Computed values

Calculations on an O atom (bonded to 3 Ga; to 3 Ga and 1 Zn without the defect; 2.69 Å from the defect) at an O vacancy holding one H (charge +1; as H on metal; the missing O was bonded to 2 In and 1 Ga; nearest metals In at 2.0 Å, Ga at 2.0 Å, In at 2.1 Å, Ga at 3.0 Å and In at 3.5 Å) in low-density amorphous InGaZnO4 (5.24 g/cm³) with r²SCAN (remark: such values missed their lab check; a learned potential made the glass) yield a quadrupole coupling C_Q of ¹⁷O of -3.74 MHz and a field-gradient asymmetry η of 0.81.